First-principles data

According to r²SCAN+U, InWO4 (indium tungsten oxide) (P2/c) has a maximum local magnetic moment of 0.42 μB, a magnetization of 0.00 T and an energy change from FM to the most stable non-FM ordering of -19.6 meV per magnetic atom.
According to DFT (PBEsol), TbFeSi (terbium iron silicide) (P4/nmm) has a mass per unit volume of 7.82 g/cm^3, a formation energy ΔEcp relative to the most competing phases of -55 meV/atom and a DOS at the Fermi level of 1.00 per eV per atom.
According to r2SCAN meta-GGA, Na2Pt8P (sodium platinum phosphide) (Amm2) has a bulk modulus of 159 GPa.
At the r2SCAN meta-GGA level, Mn4NiSb2 (manganese nickel antimonide) (I4/mcm) shows a heat of formation of -0.2 eV per atom.
According to r2SCAN meta-GGA, the Li-Sc-Fe-Ir compound LiSc4Fe3Ir8 (Pm-3m) has a heat of formation of -0.6 eV per atom.
According to r2SCAN meta-GGA, NbGa2 (Pnma) has a heat of formation of -0.4 eV per atom.
According to r²SCAN+rVV10, SrBe4SnO7 (strontium beryllium tin oxide) (P63mc) has a lowest zone-centre optical mode frequency of 113 cm-1 and a top of the phonon spectrum at Γ with the LO–TO correction applied of 972 cm-1.
According to r²SCAN+rVV10, K2PbSnCl6 (potassium lead tin chloride) (P21/c) has a computed minimum direct energy gap of 2.46 eV.